Computed values

Q: What does PBEsol give for Ta2NbMo3 (I4/mmm) (I4/mmm order with 56% unlike pairs)?
A: The volume is 16 Å³ per atom.

Task: estimate the HSE06 result for Ag₃PSe₄ (Pmn2₁) (-1.5% (001) biaxial strain) (remark: doubtful: this method may have relaxed the cell to another structure than the given one).
Answer: volume 25 Å³ per atom

Task: estimate the r2SCAN result for Pb₂SrTe₃ (P3̄m1).
Answer: volume 36 Å³ per atom

Q: What does PBEsol give for Ir₅MoRuW (Pmm2)?
A: The volume is 14 Å³ per atom.